Crystal; Space group; Case; Functional; Calculated Kane energy at the minimum direct band gap [eV]
Ga4SeS5; Pmm2; gap: HSE06, wavelength: 589, thickness: 500; r2SCAN+rVV10; 0.31
barium lutetium niobium oxide (Ba2LuNbO6); C2/m; gap: HSE06, wavelength: 589, thickness: 500; r2SCAN; 0.66
α-La2S3; -; gap: G0W0, wavelength: 589, thickness: 500; r2SCAN; 0.00
cesium lithium bismuth fluoride (Cs2LiBiF6); Fm-3m; gap: HSE06, wavelength: 589, thickness: 500; r2SCAN; 2.05
AcTeBr; Pnma; gap: HSE06, wavelength: 589, thickness: 500; r2SCAN+D4; 0.00
Sr2BN2Cl; Pnma; gap: G0W0, wavelength: 589, thickness: 500; r2SCAN+rVV10; 0.00
La3Cu3Sb4; I-43d; gap: HSE06, wavelength: 589, thickness: 500; r2SCAN+rVV10; 0.34
Cs2NaInH6; R-3m; gap: G0W0, wavelength: 589, thickness: 500; r2SCAN; 0.00
anti-Ruddlesden–Popper Ca4As2O; I4/mmm; gap: HSE06, wavelength: 589, thickness: 500; r2SCAN; 4.29
K2Si5S11; P1; gap: HSE06, wavelength: 589, thickness: 500; r2SCAN+rVV10; 0.07
bismuth gallium oxide (BiGaO3); Cm; gap: HSE06, wavelength: 589, thickness: 500; r2SCAN+rVV10; 2.62
rhombohedral GdOF; -; gap: HSE06, wavelength: 589, thickness: 500; r2SCAN; 0.07
rubidium gold chloride (RbAuCl3); I4/mmm; gap: HSE06, wavelength: 589, thickness: 500; r2SCAN+rVV10; 3.17
In2Se3; Cc; gap: G0W0, wavelength: 589, thickness: 500; r2SCAN; 1.89
BaZnAsF; P4/nmm; gap: G0W0, wavelength: 808, thickness: 500; r2SCAN; 0.00
Ca2GeSiN4; I-4; gap: G0W0, wavelength: 589, thickness: 500; r2SCAN; 3.30
lead fluoride (PbF4); I4_1/amd; gap: HSE06, wavelength: 589, thickness: 500; r2SCAN+rVV10; 1.02
Ag5Hg2Cl9; C2/m; gap: HSE06, wavelength: 589, thickness: 500; r2SCAN; 0.01
Sn2AlPO6; P-31c; gap: HSE06, wavelength: 589, thickness: 500; r2SCAN+rVV10; 1.74
potassium lithium tantalum oxide (KLi2TaO4); Ama2; gap: HSE06, wavelength: 589, thickness: 500; r2SCAN; 0.03
K2Mg2BiSb; P4/nmm; gap: HSE06, wavelength: 589, thickness: 500; r2SCAN; 4.20
NaSH; P2_1/m; gap: G0W0, wavelength: 589, thickness: 500; r2SCAN; 3.05
β-ZrNCl; -; gap: HSE06, wavelength: 589, thickness: 500; r2SCAN+rVV10; 0.03
calcium indium sulfide (CaIn2S4); P-3m1; gap: HSE06, wavelength: 589, thickness: 500; r2SCAN+rVV10; 0.58